Calculated properties

crystal & symmetry & theory & square root of the 1D mean-square displacement of S at 0 K [pm] & square root of the 1D mean-square displacement of S at 300 K [pm] & square root of the 1D mean-square displacement of Cd at 0 K [pm] & square root of the 1D mean-square displacement of Cd at 300 K [pm] \\
\hline
cubic cadmium sulfide & F$\bar{4}$3m, cubic & r2SCAN meta-GGA & 5.4 & 13.4 & 4.8 & 14.8 \\